First-principles data

## Ba3Mg3Sb2AsH3 in R3
PBEsol results
longitudinal acoustic velocity (polycrystalline average): 3.894 km/s
polycrystalline transverse sound velocity: 2.350 km/s
Debye temperature from elastic constants: 270.2 K

## GaNiMgSr in R3m
rVV10 results
E_form: -0.24 eV per atom

## SrV2O6 in C2/m, +0.8% biaxial strain in the (010) plane
r2SCAN results
min. optical phonon freq. at Γ (imag. as negative): 82.18 1/cm
mean clamped-ion dielectric constant: 4.459
long-wavelength index of refraction (isotropic average): 2.112

## TlKS3 in Cmc21
PBEsol results
remark: without LO-TO splitting
ω_max(Γ): 442 1/cm

## Sn2GeSi5 in Pm
HSE06 results
calculated direct band gap: 0.453 eV

## Cu2LaBaGe2 in P4mm
PBEsol results
min. optical phonon freq. at Γ (imag. as negative): 61.72 1/cm
phonon resistivity ρ_ph perpendicular to c at room temperature: 37.63 μΩ·cm
c-axis ρ_e-ph at room temperature: 307.1 μΩ·cm
electron-phonon coupling parameter: 0.341
electronic mean free path at room temperature: 5.785 nm

## KCsH2Br4 in I422
AFQMC results
atomization energy per atom: 2.647 eV per atom

## Ga3AlN3Sb in R3m
PBEsol results
remark: without LO-TO splitting
ω_max(Γ): 683 1/cm

## α-zinc diphosphide
PBEsol results
remark: without LO-TO splitting
ω_max(Γ): 475 1/cm

## Hf3O in R-3c
rev-vdW-DF2 results
cell volume per atom: 17.1 Å3/atom

## AuLaSrS3 in Cmcm
HSE06 results
min. optical phonon freq. at Γ (imag. as negative): 24.55 1/cm

## Pt4Pd3In in I4/mmm
SevenNet-0 (machine-learned potential) results
K_0: 194 GPa

## Zn3Be2Se5 in R3m
LAK results
calculated E_g: 2.93 eV

## AlAgSc2 in Cmcm
HISS results
cell volume per atom: 19.9 Å3/atom

## anatase-type ZrO2 in I41/amd, +2.4% biaxial strain in the (110) plane
r2SCAN results
remark: doubtful: two programs disagree under PBEsol
lattice thermal conductivity in the c direction at room temperature: 8.389 W/(m K)
expt.: unstrained ZrO2 (phase not stated): thermal conductivity = 2 W/(m K) (ceramic, stabilised)

## Ba2Sr2AsBiO in Imm2
HISS results
harmonic average of the effective mass of holes over crystal directions: 0.326 m0
Voigt–Reuss–Hill shear modulus: 24.01 GPa
aggregate Young's modulus Y (VRH): 59.81 GPa
highest Γ-point phonon frequency of the simulation cell: 320.5 1/cm
Sr4AsBiO–Ba4AsBiO mixing energy (I4mm endmembers as reference): 11.65 meV per atom
Poisson's ratio (Hill): 0.245